PBE0-D3(BJ)//ωB97X-D3(BJ) gives the gas-phase dissociative ionization e⁻ + APTES → CH3CH2OSi(CH2CH2CH2)(OCH2CH3)2⁺ (rearranged) + NH2 + 2 e⁻ (parent molecule: (3-aminopropyl)triethoxysilane) (remark: not checked against measurements) a reaction threshold energy from thermochemistry at 0 K of 9.06 eV.
ωB97M-V//ωB97X-D3(BJ) predicts that the gas-phase dissociative electron attachment e⁻ + Rh(hfac)(cod) → Rh(hfac)⁻ + cod (cod: 1,5-cyclooctadiene, hfac: hexafluoroacetylacetonato) (remark: not checked against measurements; spin-contaminated) has a reaction threshold energy from thermochemistry at 0 K of 2.05 eV.
B2GP-PLYP-D3(BJ)//ωB97X-D3(BJ) predicts that the gas-phase ion-pair formation e⁻ + PO(OH)2 → P(OH)2⁺ + O⁻ + e⁻ (remark: not checked against measurements) has a reaction threshold energy from thermochemistry at 0 K of 11.09 eV.
B2GP-PLYP-D3(BJ)//ωB97X-D3(BJ) predicts that the gas-phase dissociative ionization e⁻ + ZrCpH → ZrCp + H⁺ + 2 e⁻ (remark: not checked against measurements; a ground state's spin is unsure) has a reaction threshold energy from thermochemistry at 0 K of 16.82 eV.
PBE0-D3(BJ)//ωB97X-D3(BJ) predicts that the gas-phase ion-pair formation e⁻ + AlH(iBu) → Al(iBu)⁺ + H⁻ + e⁻ (remark: not checked against measurements) has a reaction threshold energy from thermochemistry at 0 K of 8.52 eV.
PBE0-D3(BJ)//ωB97X-D3(BJ) predicts that the gas-phase dissociative electron attachment e⁻ + Ge(CH2Ph)Cl3 → GeCl3 + CH2Ph⁻ (remark: not checked against measurements) has a reaction threshold energy from thermochemistry at 0 K of 1.92 eV.
ωB97M-V//ωB97X-D3(BJ) gives the gas-phase ion-pair formation e⁻ + Mo(NtBu)2H2 → Mo(NtBu)H2⁻ + NtBu⁺ (rearranged) + e⁻ (remark: not checked against measurements; the double hybrid and the other functionals disagree) a reaction threshold energy from thermochemistry at 0 K of 9.80 eV.
PBE0-D3(BJ)//ωB97X-D3(BJ) gives e + SbO2F → O + SbOF+ + 2e (dissociative ionization, gas phase) (remark: not checked against measurements) a reaction threshold energy from thermochemistry at 0 K of 12.21 eV.
B2GP-PLYP-D3(BJ)//ωB97X-D3(BJ) predicts that dissociative electron attachment to gas-phase AuCl(PF3) yielding Au(PF3)⁻ + Cl (remark: not checked against measurements) has a reaction threshold energy from thermochemistry at 0 K of 2.36 eV.
PBE0-D3(BJ)//ωB97X-D3(BJ) predicts that the gas-phase ion-pair formation e⁻ + GeCl4 → GeCl3⁺ + Cl⁻ + e⁻ (remark: not checked against measurements) has a reaction threshold energy from thermochemistry at 0 K of 8.72 eV.
ωB97M-V//ωB97X-D3(BJ) gives the gas-phase dissociative ionization e⁻ + CuH(hfac) → Cu(hfac)⁺ + H + 2 e⁻ (hfac: hexafluoroacetylacetonato) (remark: not checked against measurements) a reaction threshold energy from thermochemistry at 0 K of 10.63 eV.
CCSD(T)//ωB97X-D3(BJ) gives the gas-phase dissociative ionization e⁻ + PhEt → C8H9⁺ (SMILES C[CH]c1ccccc1) + H + 2 e⁻ (parent molecule: ethylbenzene) a reaction threshold energy from thermochemistry at 0 K of 10.55 eV.
r2SCAN-D4//ωB97X-D3(BJ) gives the O⁻ + AsI2⁺ ion-pair channel of gas-phase AsOI2 under electron impact (remark: not checked against measurements) a reaction threshold energy from thermochemistry at 0 K of 10.19 eV.
r2SCAN-D4//ωB97X-D3(BJ) gives e + NF2Cl → Cl + NF2+ + 2e (dissociative ionization, gas phase) (remark: not checked against measurements) a reaction threshold energy from thermochemistry at 0 K of 13.15 eV.
B2GP-PLYP-D3(BJ)//ωB97X-D3(BJ) gives the gas-phase dissociative ionization e⁻ + BH2Ph → BH2 + Ph⁺ + 2 e⁻ (remark: not checked against measurements) a reaction threshold energy from thermochemistry at 0 K of 13.29 eV.
B2GP-PLYP-D3(BJ)//ωB97X-D3(BJ) gives the gas-phase dissociative electron attachment e⁻ + SbH2(iPr) → SbH2 + iPr⁻ (remark: not checked against measurements) a reaction threshold energy from thermochemistry at 0 K of 2.44 eV.
ωB97M-V//ωB97X-D3(BJ) predicts that the gas-phase dissociative ionization e⁻ + Ni(MeCp)H → NiH + MeCp⁺ + 2 e⁻ (remark: not checked against measurements; a ground state's spin is unsure) has a reaction threshold energy from thermochemistry at 0 K of 10.65 eV.
B2GP-PLYP-D3(BJ)//ωB97X-D3(BJ) predicts that dissociative electron attachment to gas-phase BHBr yielding BBr⁻ + H (remark: not checked against measurements) has a reaction threshold energy from thermochemistry at 0 K of 2.64 eV.
B2GP-PLYP-D3(BJ)//ωB97X-D3(BJ) predicts that the reaction Sb(SiH3)(g) + e⁻ → Sb(g) + SiH3⁺(g) + 2e⁻ (remark: not checked against measurements) has a reaction threshold energy from thermochemistry at 0 K of 10.20 eV.
ωB97M-V//ωB97X-D3(BJ) gives the gas-phase dissociative electron attachment e⁻ + SiEtF3 → SiF3 + C2H5⁻ (remark: not checked against measurements) a reaction threshold energy from thermochemistry at 0 K of 4.48 eV.
B2GP-PLYP-D3(BJ)//ωB97X-D3(BJ) gives the gas-phase dissociative ionization e⁻ + Mo(CO)4(SMe2) → Mo(CO)3(SMe2) + CO⁺ + 2 e⁻ (remark: not checked against measurements) a reaction threshold energy from thermochemistry at 0 K of 15.75 eV.
B2GP-PLYP-D3(BJ)//ωB97X-D3(BJ) gives the F⁻ + RhF5⁺ ion-pair channel of gas-phase RhF6 under electron impact (remark: not checked against measurements) a reaction threshold energy from thermochemistry at 0 K of 11.40 eV.
r2SCAN-D4//ωB97X-D3(BJ) predicts that the dissociative attachment process e + FeH(CO)4 → H⁻ + Fe(CO)4 in the gas phase (remark: not checked against measurements; the double hybrid and the other functionals disagree; a ground state's spin is unsure) has a reaction threshold energy from thermochemistry at 0 K of 1.91 eV.
PBE0-D3(BJ)//ωB97X-D3(BJ) predicts that the gas-phase dissociative ionization e⁻ + Si(iBu)Cl2 → SiCl2 + iBu⁺ (rearranged) + 2 e⁻ (remark: not checked against measurements) has a reaction threshold energy from thermochemistry at 0 K of 8.51 eV.